First-principles data

| crystal | space group | theory | result |
|---|---|---|---|
| Ga4InBa3 | C2/m | DFT (r2SCAN) | Fermi-level density of states 0.52 per eV per atom |
| YLa3Sb3 | C2 | r²SCAN+rVV10 | La 5d electron count per atom (filled states) 2.2; mean energy of the filled lanthanum 5d states measured from the Fermi level -2.12 eV; La 4f electron count per atom (filled states) 0.2; mean energy of the filled lanthanum 4f states measured from the Fermi level -1.74 eV; Y 4d electron count per atom (filled states) 2.0; mean energy of the filled yttrium 4d states measured from the Fermi level -2.13 eV |